- HfSi2GeO8 [P-1]: GW (G₀W₀@PBE) computed smallest direct gap 4.974 eV